Calculated properties

Within r2SCAN+SOC, TiNb3C2N2 (P4/mmm) is found to have a formation energy per atom of -1.06 eV atom⁻¹.
VPtS2Se2 (P3m1) was studied in LDA, where its formation energy per atom equals -0.59 eV atom⁻¹.
TaWIr10 (C2/m) was studied in vdW-DF-C09 (remark: doubtful: it includes the strain energy of another functional's geometry), where its formation energy per atom equals -0.33 eV atom⁻¹.
Fe5Li (P4/mmm) was studied in r²SCAN, where its formation energy per atom equals 0.15 eV atom⁻¹.
Zr3TiSi4 (Pm) was studied in LDA, where its formation energy per atom equals -0.98 eV atom⁻¹.
Sc2GaN3 (Cmcm) was studied in PET-OMat-S (machine-learned potential), where its formation energy per atom equals -1.28 eV atom⁻¹.
SrCu4P2 (R-3m) was studied in PET-MAD-S 1.6 (machine-learned potential), where its formation energy per atom equals -0.46 eV atom⁻¹.
YScSe2 (R-3m) was studied in PBEsol+SOC (remark: doubtful: it includes the strain energy of another functional's geometry), where its formation energy per atom equals -1.75 eV atom⁻¹.
Sr3BiBr3 (Pm-3m) was studied in HSE06, where its formation energy per atom equals -1.91 eV atom⁻¹.
NbReSSe3 (P3m1) was studied in SOGGA (remark: doubtful: it includes the strain energy of another functional's geometry), where its formation energy per atom equals -0.59 eV atom⁻¹.
HfZrPtS6 (P3m1) was studied in r2SCAN+D3(BJ), where its formation energy per atom equals -1.43 eV atom⁻¹.
Within SevenNet-0 (machine-learned potential), Ta4ZnC2S (P-6m2) is found to have a formation energy per atom of -0.62 eV atom⁻¹.
Hg3ZnSeTe3 (R3m) was studied in SCAN+rVV10 (remark: doubtful: it includes the strain energy of another functional's geometry), where its formation energy per atom equals -0.20 eV atom⁻¹.
NaSrGaF6 (P312) was studied in HSE06, where its formation energy per atom equals -3.28 eV atom⁻¹.
Within optB88-vdW, MgPt2Cd (I4/mmm) is found to have a formation energy per atom of -0.63 eV atom⁻¹.
Ga4Al3NP6 (R3m) was studied in r²SCAN, where its formation energy per atom equals -0.55 eV atom⁻¹.
Within r²SCAN, LiBaAs (P6_3/mmc) is found to have a formation energy per atom of -1.20 eV atom⁻¹.
CsPbO6I (P312) was studied in SevenNet-0 (machine-learned potential), where its formation energy per atom equals -0.86 eV atom⁻¹.
Within PBEsol, BaAu2In (R-3m) is found to have a formation energy per atom of -0.55 eV atom⁻¹.
Within PBEsol, Ta2CuAl (I4/mmm) is found to have a formation energy per atom of -0.09 eV atom⁻¹.
Within PBEsol, Ag2GaBTe3Se (P1) is found to have a formation energy per atom of -0.06 eV atom⁻¹.
Within LDA, TiAgGa (Amm2) is found to have a formation energy per atom of -0.26 eV atom⁻¹.
indium germanate (Fd-3m) was studied in r2SCAN+D3(BJ), where its formation energy per atom equals -1.89 eV atom⁻¹.
scandium disilicide (Cmcm) was studied in PBEsol, where its formation energy per atom equals -0.62 eV atom⁻¹.
Within r2SCAN+D3(BJ)-ATM, CsICl6 (R-3m) is found to have a formation energy per atom of -0.89 eV atom⁻¹.
InAlAsSb (P222_1) was studied in LDA, where its formation energy per atom equals -0.19 eV atom⁻¹.
Within PBEsol+D3(BJ), magnesium orthosilicate (I-42d) (remark: doubtful: it includes the strain energy of another functional's geometry) is found to have a formation energy per atom of -2.89 eV atom⁻¹. Measurements on Mg2SiO4 (forsterite, Pnma) find a formation enthalpy of -2174.4 kJ/mol (298 K, assessed for consistency with phase equilibria).
Within PET-OMat-S (machine-learned potential), Zr2MnCo6Sn3 (Immm) is found to have a formation energy per atom of -0.28 eV atom⁻¹.
Ag2SbS3 (Imm2) was studied in r²SCAN, where its formation energy per atom equals -0.17 eV atom⁻¹.
Within PET-MAD-S 1.6 (machine-learned potential), In2GaAsSb2 (Imm2) is found to have a formation energy per atom of -0.25 eV atom⁻¹.
Cd3Sn2Te5 (C2/m) was studied in rev-vdW-DF2 (remark: doubtful: it includes the strain energy of another functional's geometry), where its formation energy per atom equals -0.30 eV atom⁻¹.
Ag2BrI (P42cm) was studied in LDA (remark: doubtful: it includes the strain energy of another functional's geometry), where its formation energy per atom equals -0.33 eV atom⁻¹.